Relaxed structures from a DFT study of Cu on Al's site at the Al core of the 30° Shockley partial in AlAs (F-43m)

They can include metastable forms and reference structures, such as a clean host or a free molecule. Learned potentials proposed many of the starting structures, and made any amorphous part.

The defect in the dipole's cell (Al287As288Cu, charge -1, net moment 1 μB), relaxed in r2SCAN:
576
Lattice="21.4726 -19.6914 0.9582 20.3661 19.6914 -0.876 0 0 16.0645" pbc="T T T"
As 12.513 9.415 -0.376
Al 14.849 10.228 -0.257
Al 28.773 10.252 -0.316
As 17.218 6.142 -0.203
As 24.191 6.135 -0.166
Al 19.542 6.954 -0.169
Al 26.503 6.953 -0.222
As 19.516 9.413 -0.188
As 26.469 9.409 -0.233
Al 21.837 10.229 -0.182
As 14.874 12.691 -0.239
As 21.84 12.688 -0.152
Al 17.207 13.511 -0.164
Al 24.157 13.511 -0.18
As 21.952 2.858 -0.082
Al 17.28 3.684 -0.134
Al 24.262 3.678 -0.102
As 17.27 15.971 -0.084
As 24.19 15.969 -0.107
Al 19.605 16.805 -0.055
Al 15.19 0.404 0.038
Al 22.078 0.402 0.044
As 12.931 -0.437 0.091
As 26.853 -0.399 0.09
Al 29.2 0.452 0.075
Al 12.979 -2.894 0.268
Al 26.935 -2.859 0.252
As 29.344 -6.955 0.39
As 31.699 -3.591 0.401
Al 10.739 -6.252 0.462
Al 31.668 -6.075 0.484
As 10.738 -3.842 0.47
As 8.404 -7 0.591
Al 6.132 -2.874 0.715
Al 34.072 -2.801 0.781
As 6.209 -0.409 0.873
Al 3.953 0.428 0.947
As 34.185 -0.38 1.083
As 41.271 -0.424 1.051
Al 38.972 0.407 1.102
As 4.237 2.881 1.199
Al 6.601 3.672 1.273
As 6.655 6.14 1.372
Al 34.559 3.785 1.457
As 34.607 6.229 1.498
Al 9.002 6.925 1.55
Al 11.346 10.259 1.61
As 11.431 2.811 1.662
As 32.305 2.993 1.717
As 13.706 6.133 1.709
Al 29.958 7.02 1.653
As 29.939 9.464 1.672
Al 13.751 3.668 1.783
Al 27.72 3.692 1.847
As 20.709 6.134 1.848
As 27.665 6.152 1.781
Al 16.035 6.952 1.791
Al 23.026 6.95 1.84
As 16.021 9.414 1.764
As 22.994 9.407 1.823
Al 18.35 10.23 1.817
Al 25.309 10.224 1.783
As 18.364 12.691 1.846
As 25.3 12.677 1.813
As 18.46 2.862 1.896
As 25.421 2.86 1.911
Al 20.776 3.677 1.912
Al 20.689 13.511 1.865
As 20.741 15.971 1.945
Al 23.065 16.807 1.926
As 9.538 -0.596 2.009
Al 25.573 0.404 2.029
As 16.304 -0.413 2.09
As 23.267 -0.42 2.052
Al 11.714 0.379 2.058
Al 18.605 0.408 2.053
Cu 32.317 0.685 2.104
As 18.767 -16.819 2.183
Al 21.079 -15.988 2.153
As 21.147 -13.526 2.237
Al 23.47 -12.708 2.249
Al 21.144 -6.144 2.25
As 21.087 -3.688 2.183
Al 16.428 -2.869 2.204
Al 23.404 -2.875 2.192
As 30.275 -0.394 2.234
Al 16.544 -12.671 2.293
As 16.541 -10.219 2.322
As 23.494 -10.245 2.28
Al 18.853 -9.411 2.278
Al 25.822 -9.432 2.326
As 18.829 -6.956 2.263
As 25.818 -6.969 2.303
Al 14.177 -6.152 2.339
As 14.129 -3.696 2.288
As 28.122 -3.684 2.294
Al 28.147 -6.146 2.374
Al 9.555 -2.96 2.448
Al 30.457 -2.834 2.371
As 30.495 -10.285 2.47
Al 11.895 -9.438 2.452
As 11.879 -6.994 2.482
As 32.836 -6.954 2.518
Al 7.243 -6.196 2.615
Al 35.179 -6.161 2.715
As 7.252 -3.754 2.682
As 35.232 -3.702 2.783
Al 37.58 -2.882 2.884
Al 7.513 0.399 2.853
As 2.841 -0.419 2.961
Al 0.548 0.416 3.014
Al 35.464 0.401 3.039
As 37.772 -0.424 3.074
As 7.8 2.835 3.284
As 35.692 2.862 3.401
Al 33.432 7.006 3.52
Al 10.175 3.581 3.599
Al 31.114 3.862 3.631
As 10.179 6.071 3.59
As 12.512 9.412 3.643
As 31.095 6.286 3.667
Al 12.508 6.933 3.693
Al 28.781 10.249 3.7
As 14.947 2.852 3.83
As 17.213 6.133 3.814
As 24.193 6.137 3.847
Al 19.538 6.949 3.849
Al 26.502 6.964 3.791
As 19.516 9.408 3.828
As 26.472 9.419 3.783
Al 14.845 10.234 3.76
Al 21.838 10.227 3.835
As 14.865 12.701 3.779
Al 24.164 13.51 3.836
As 21.949 2.858 3.931
As 28.864 2.879 3.855
Al 17.274 3.673 3.886
Al 24.254 3.679 3.91
As 21.845 12.687 3.864
Al 17.199 13.514 3.853
As 17.252 15.976 3.935
As 24.209 15.972 3.912
Al 22.097 0.403 4.047
Al 19.585 16.805 3.962
As 19.799 -0.418 4.056
As 26.64 -0.437 4.092
Al 15.097 0.4 4.079
Al 28.904 0.406 4.061
As 22.22 -16.813 4.158
Al 17.617 -15.99 4.205
Al 24.553 -15.987 4.17
As 17.608 -3.694 4.206
As 24.576 -3.703 4.224
Al 19.914 -2.873 4.181
As 12.778 -0.429 4.172
As 17.675 -13.525 4.285
As 24.626 -13.525 4.26
Al 19.988 -12.704 4.252
Al 26.962 -12.716 4.327
As 20.004 -10.243 4.284
As 26.993 -10.25 4.348
Al 15.376 -9.422 4.34
Al 22.324 -9.428 4.284
As 15.355 -6.969 4.33
As 22.307 -6.969 4.267
Al 24.631 -6.16 4.296
Al 17.662 -6.149 4.272
Al 12.957 -2.881 4.295
Al 26.898 -2.883 4.263
As 13.069 -10.245 4.43
As 29.338 -6.962 4.408
As 31.696 -3.639 4.419
Al 29.328 -9.437 4.454
Al 10.702 -6.161 4.492
Al 31.672 -6.117 4.504
As 10.66 -3.693 4.511
As 8.399 -6.995 4.608
Al 6.165 -2.897 4.727
Al 34.051 -2.858 4.773
Al 32.082 0.658 4.832
As 6.36 -0.431 4.871
Al 4.051 0.415 4.959
As 34.264 -0.398 5.055
As 41.187 -0.42 5.071
Al 38.885 0.416 5.119
As 4.254 2.874 5.213
Al 6.607 3.68 5.278
Al 34.556 3.733 5.414
As 6.658 6.144 5.384
As 34.58 6.184 5.505
As 32.242 2.975 5.589
Al 9.003 6.929 5.562
Al 11.347 10.256 5.63
As 11.394 2.782 5.696
As 13.695 6.114 5.729
Al 29.945 7.025 5.695
As 29.936 9.465 5.701
Al 13.738 3.645 5.806
Al 27.697 3.703 5.842
As 27.653 6.159 5.799
Al 16.029 6.941 5.807
As 16.018 9.406 5.777
As 22.994 9.404 5.841
Al 18.347 10.225 5.832
Al 25.309 10.217 5.803
As 25.297 12.67 5.834
As 18.469 2.86 5.91
As 25.403 2.861 5.93
Al 20.783 3.676 5.931
As 20.712 6.133 5.864
Al 23.029 6.947 5.857
As 18.363 12.686 5.857
Al 20.688 13.509 5.877
Al 23.058 16.807 5.932
As 30.209 -0.386 6.027
Al 18.636 0.407 6.046
As 20.737 15.97 5.951
As 16.345 -0.424 6.056
As 23.222 -0.429 6.089
Al 25.509 0.405 6.082
As 18.743 -16.817 6.206
Al 21.062 -15.987 6.174
As 21.077 -3.697 6.204
Al 16.445 -2.879 6.207
Al 23.392 -2.882 6.214
Al 11.654 0.373 6.235
As 21.138 -13.526 6.254
Al 16.524 -12.696 6.304
Al 23.461 -12.704 6.267
As 16.529 -10.24 6.34
As 23.49 -10.243 6.297
Al 18.842 -9.425 6.296
Al 25.819 -9.431 6.346
As 18.821 -6.968 6.283
As 25.816 -6.968 6.319
Al 14.19 -6.172 6.343
Al 21.136 -6.154 6.269
As 14.15 -3.718 6.277
As 28.112 -3.68 6.306
Al 30.442 -2.829 6.346
Al 11.899 -9.461 6.445
As 11.893 -7.022 6.444
Al 28.146 -6.146 6.392
As 30.496 -10.283 6.486
As 32.837 -6.958 6.544
Al 7.241 -6.216 6.64
Al 9.545 -3.018 6.621
Al 35.172 -6.142 6.733
As 7.234 -3.772 6.723
As 35.206 -3.668 6.816
Al 37.561 -2.871 6.903
As 2.832 -0.416 6.927
Al 0.54 0.419 6.988
Al 7.356 0.43 6.973
As 37.668 -0.404 7.1
As 9.537 -0.611 7.24
Al 35.349 0.459 7.189
As 7.777 2.854 7.306
As 35.629 2.901 7.434
Al 33.428 6.988 7.539
Al 10.167 3.598 7.63
As 10.173 6.082 7.608
Al 31.108 3.729 7.655
As 31.115 6.185 7.659
Al 12.507 6.935 7.711
As 12.513 9.412 7.66
Al 28.773 10.24 7.724
As 14.971 2.855 7.843
As 17.221 6.139 7.829
Al 26.498 6.953 7.819
As 19.516 9.41 7.844
As 26.467 9.407 7.805
Al 14.847 10.235 7.77
As 14.869 12.703 7.785
As 28.837 2.885 7.854
Al 17.29 3.683 7.899
Al 24.258 3.677 7.939
As 24.188 6.133 7.87
Al 19.545 6.951 7.865
Al 21.837 10.225 7.852
As 21.836 12.683 7.88
Al 17.203 13.516 7.863
Al 24.152 13.501 7.854
As 17.259 15.978 7.937
As 24.172 15.959 7.926
Al 29.007 0.444 7.998
As 21.95 2.855 7.955
Al 19.593 16.808 7.971
As 12.995 -0.465 8.129
As 19.774 -0.419 8.088
As 26.717 -0.418 8.074
Al 15.242 0.41 8.065
Al 22.075 0.399 8.087
As 22.22 -16.812 8.167
Al 17.587 -15.99 8.223
Al 24.553 -15.986 8.181
As 17.6 -3.696 8.228
As 24.58 -3.696 8.24
Al 19.907 -2.875 8.201
As 17.66 -13.527 8.302
As 24.625 -13.525 8.272
Al 19.978 -12.707 8.269
Al 26.963 -12.721 8.344
As 20.001 -10.246 8.301
Al 22.321 -9.429 8.302
As 22.309 -6.969 8.284
Al 17.655 -6.153 8.291
Al 24.632 -6.155 8.313
Al 13.02 -2.928 8.301
Al 26.903 -2.871 8.28
As 13.054 -10.252 8.447
As 26.993 -10.252 8.365
Al 15.366 -9.432 8.358
As 15.345 -6.976 8.351
As 29.338 -6.959 8.424
As 31.683 -3.606 8.423
Al 29.329 -9.436 8.47
Al 10.75 -6.309 8.492
Al 31.666 -6.093 8.516
As 10.782 -3.899 8.496
As 8.405 -7.012 8.628
Al 6.109 -2.901 8.745
Al 34.039 -2.815 8.835
As 6.147 -0.429 8.901
Al 3.905 0.44 8.984
As 41.218 -0.417 9.064
Al 38.914 0.415 9.102
As 34.179 -0.366 9.197
As 4.234 2.885 9.233
Al 6.6 3.677 9.311
As 6.654 6.142 9.407
Al 34.533 3.75 9.49
As 34.583 6.197 9.534
Al 9 6.931 9.585
Al 11.345 10.262 9.644
As 11.443 2.816 9.69
As 32.228 3.013 9.666
As 13.709 6.136 9.742
Al 29.964 6.993 9.691
As 29.945 9.44 9.706
As 9.598 -0.618 9.789
Al 13.767 3.674 9.815
As 27.667 6.142 9.817
Al 16.039 6.955 9.821
As 16.022 9.416 9.79
Al 18.35 10.232 9.847
Al 25.312 10.222 9.822
As 25.303 12.677 9.847
As 18.47 2.862 9.932
Al 27.727 3.683 9.897
As 20.714 6.134 9.884
Al 23.031 6.949 9.88
As 22.996 9.406 9.859
As 18.361 12.693 9.873
Al 20.686 13.513 9.895
As 30.073 -0.435 10.018
As 25.426 2.856 9.952
Al 20.786 3.677 9.953
As 20.732 15.973 9.971
Al 23.053 16.806 9.957
As 16.334 -0.418 10.12
As 23.266 -0.423 10.1
Al 11.796 0.395 10.06
Al 18.631 0.408 10.094
Al 25.571 0.4 10.087
As 18.736 -16.817 10.21
Al 21.058 -15.988 10.183
As 21.084 -3.692 10.22
Al 16.448 -2.875 10.236
Al 23.4 -2.878 10.232
As 21.135 -13.527 10.268
Al 16.525 -12.691 10.328
Al 23.46 -12.709 10.283
As 23.488 -10.247 10.313
Al 18.844 -9.422 10.313
As 18.824 -6.965 10.299
As 25.809 -6.974 10.336
Al 21.14 -6.149 10.285
As 14.154 -3.715 10.323
As 28.096 -3.696 10.323
As 16.531 -10.236 10.357
Al 25.816 -9.435 10.362
Al 14.189 -6.172 10.371
Al 28.138 -6.154 10.41
Al 9.575 -3.02 10.428
Al 30.419 -2.841 10.367
Al 32.21 0.665 10.352
As 30.495 -10.28 10.503
Al 11.902 -9.466 10.485
As 11.893 -7.024 10.512
As 32.837 -6.948 10.553
Al 7.247 -6.201 10.65
Al 35.181 -6.157 10.747
As 7.258 -3.752 10.706
As 35.234 -3.696 10.82
Al 7.499 0.4 10.796
Al 37.588 -2.884 10.918
As 2.806 -0.42 10.985
Al 0.52 0.422 11.028
As 37.808 -0.429 11.109
Al 35.511 0.379 11.187
As 7.824 2.819 11.302
As 35.66 2.858 11.452
Al 10.197 3.59 11.637
As 10.182 6.077 11.618
Al 33.437 6.998 11.569
Al 31.155 3.819 11.728
As 31.11 6.252 11.7
Al 12.511 6.939 11.727
As 12.513 9.417 11.675
Al 28.787 10.241 11.733
As 17.216 6.138 11.845
Al 26.514 6.955 11.834
As 26.477 9.412 11.819
Al 14.848 10.233 11.789
As 14.869 12.696 11.806
As 14.956 2.859 11.862
As 28.9 2.856 11.89
Al 17.281 3.679 11.917
As 24.202 6.133 11.886
Al 19.541 6.954 11.881
As 19.516 9.413 11.859
Al 21.838 10.232 11.868
As 21.845 12.693 11.894
Al 17.202 13.513 11.885
Al 24.164 13.516 11.869
As 24.212 15.977 11.936
As 21.964 2.858 11.973
Al 24.274 3.674 11.959
As 17.258 15.972 11.967
Al 19.589 16.805 11.994
As 19.816 -0.414 12.106
As 26.713 -0.423 12.128
Al 15.117 0.407 12.089
Al 22.121 0.403 12.106
Al 29.018 0.383 12.084
As 22.211 -16.809 12.182
Al 17.594 -15.992 12.24
Al 24.547 -15.985 12.204
As 17.613 -3.692 12.248
Al 19.919 -2.871 12.22
As 12.808 -0.433 12.159
As 17.667 -13.527 12.32
As 24.624 -13.523 12.291
Al 19.982 -12.705 12.286
As 20.002 -10.243 12.318
Al 22.322 -9.426 12.319
As 22.309 -6.966 12.302
Al 24.633 -6.154 12.331
Al 17.664 -6.148 12.309
As 24.582 -3.697 12.26
Al 12.966 -2.889 12.312
Al 26.906 -2.873 12.305
Al 26.961 -12.714 12.364
As 26.996 -10.246 12.381
Al 15.376 -9.424 12.378
As 15.356 -6.971 12.371
As 29.346 -6.951 12.439
As 31.706 -3.589 12.434
As 13.072 -10.251 12.472
Al 29.332 -9.429 12.488
Al 10.707 -6.167 12.502
Al 31.675 -6.079 12.53
As 10.669 -3.7 12.503
As 8.403 -6.999 12.64
Al 6.17 -2.886 12.758
Al 34.091 -2.851 12.84
As 6.378 -0.421 12.851
Al 4.059 0.413 12.958
Al 32.306 0.665 12.955
As 41.217 -0.422 13.104
As 34.454 -0.445 13.238
Al 38.927 0.417 13.157
As 4.259 2.871 13.236
Al 6.619 3.661 13.311
As 6.663 6.132 13.409
Al 34.579 3.751 13.501
As 34.6 6.202 13.554
Al 9.006 6.927 13.596
As 11.416 2.806 13.717
As 32.293 2.999 13.711
Al 29.965 7.01 13.734
As 29.943 9.455 13.733
Al 11.344 10.266 13.66
Al 13.746 3.661 13.838
As 13.702 6.127 13.759
As 27.674 6.14 13.836
Al 16.034 6.95 13.838
As 16.021 9.412 13.808
Al 25.311 10.223 13.834
As 18.467 2.864 13.944
Al 27.75 3.677 13.897
As 20.713 6.136 13.896
Al 23.03 6.951 13.888
As 22.995 9.408 13.871
Al 18.349 10.23 13.864
As 18.366 12.69 13.89
As 25.3 12.677 13.864
Al 20.69 13.513 13.91
As 25.443 2.856 13.974
Al 20.783 3.679 13.963
As 20.746 15.973 13.984
Al 23.069 16.811 13.965
As 16.324 -0.415 14.094
As 23.288 -0.416 14.139
As 30.322 -0.353 14.09
Al 18.621 0.409 14.081
Al 25.604 0.402 14.143
As 18.744 -16.812 14.232
Al 21.062 -15.984 14.203
As 21.088 -3.686 14.242
Al 16.432 -2.871 14.24
Al 11.645 0.381 14.178
As 21.141 -13.522 14.285
Al 16.537 -12.682 14.346
Al 23.465 -12.701 14.3
As 23.495 -10.238 14.328
Al 18.849 -9.415 14.332
As 18.827 -6.957 14.32
Al 21.143 -6.144 14.304
As 14.135 -3.703 14.316
As 28.136 -3.667 14.336
Al 23.406 -2.873 14.253
As 16.537 -10.227 14.379
Al 25.824 -9.425 14.379
As 25.825 -6.96 14.351
Al 14.182 -6.158 14.376
Al 28.155 -6.133 14.424
Al 30.468 -2.795 14.388
As 30.497 -10.283 14.517
Al 11.897 -9.442 14.48
As 11.882 -6.998 14.48
As 32.834 -6.945 14.571
Al 9.553 -2.965 14.601
Al 7.243 -6.197 14.67
As 7.246 -3.755 14.748
Al 35.181 -6.165 14.77
As 35.234 -3.712 14.856
Al 37.58 -2.878 14.944
As 9.589 -0.587 14.974
As 2.865 -0.414 14.952
Al 0.57 0.418 15.023
Al 7.426 0.413 14.969
As 37.797 -0.422 15.159
Al 35.503 0.425 15.292
As 7.786 2.847 15.337
As 35.678 2.892 15.49
As 10.176 6.077 15.638
Al 33.437 7.016 15.579
Al 10.172 3.588 15.659
As 31.132 6.2 15.714
Al 12.507 6.938 15.742
Al 31.187 3.741 15.779
As 14.963 2.857 15.876
As 28.905 2.886 15.92
As 19.77 -0.413 16.117
As 22.228 -16.811 16.193
Al 24.562 -15.989 16.209
Al 19.903 -2.868 16.233
Al 17.611 -15.983 16.266
As 17.681 -13.518 16.338
As 24.631 -13.526 16.301
Al 19.992 -12.699 16.303
As 20.012 -10.237 16.334
Al 22.331 -9.42 16.334
As 22.321 -6.959 16.316
Al 17.652 -6.141 16.323
Al 24.645 -6.143 16.345
As 17.592 -3.684 16.261
As 24.605 -3.681 16.274
Al 26.969 -12.724 16.372
As 26.998 -10.254 16.394
Al 15.369 -9.413 16.393
As 15.341 -6.957 16.385
As 13.056 -10.223 16.482
Al 29.332 -9.433 16.502
